formula & system & theory & remark & result \\
\hline
an N vacancy with added 2 H near the interface of Si3N4 on the polar faces of GaN & 1.5 Å into the amorphous Si3N4 from interface 1, the Ga face, (0001), of GaN against Si3N4 & HISS & one site in one model; the defect moves or rebonds away from this site; not checked against measurements & E$_{b}$ relative to 2 free H atoms (positive if bound), at fixed charge q = +1 5.79 eV; E$_{b}$ relative to 2 free H atoms (positive if bound), at fixed charge q = -1 4.95 eV; energy to remove 2 H atoms to the free-atom limit, Fermi level at the GaN midgap 5.79 eV; energy released on binding 2 free H atoms, E$_{F}$ = E$_{CBM}$ of GaN 4.95 eV \\
V_N–2H complex near the interface of Si$_{3}$N$_{4}$ on the polar Al$_{0.25}$Ga$_{0.75}$N faces & cation-polar (0001) Al$_{0.25}$Ga$_{0.75}$N/Si$_{3}$N$_{4}$ interface #1, site 1.4 Å into Al$_{0.25}$Ga$_{0.75}$N & hybrid DFT (HSE06) & one site in one model; the passivant doesn't stay bonded at the defect; its depth differs with its charge; not checked against measurements & E$_{b}$ relative to 2 free H atoms (positive if bound), at fixed charge q = +3 7.29 eV; E$_{b}$ relative to 2 free H atoms (positive if bound), at fixed charge q = +2 5.66 eV; dissociation energy into 2 free H atoms, Fermi level at the VBM of Al$_{0.25}$Ga$_{0.75}$N 7.29 eV; energy to remove 2 H atoms to the free-atom limit, Fermi level at the Al$_{0.25}$Ga$_{0.75}$N midgap 4.87 eV \\
V_O–2H complex near the o-Hf$_{0.5}$Zr$_{0.5}$O$_{2}$(100)/a-SiO$_{2}$ interface & located 5.9 Å inside the orthorhombic Hf$_{0.5}$Zr$_{0.5}$O$_{2}$ layer from interface 1 & DFT (r2SCAN) & one site in one model; a broken-symmetry spin state; not checked against measurements & E$_{b}$ relative to 2 free H atoms (positive if bound), at fixed charge q = -2 5.95 eV \\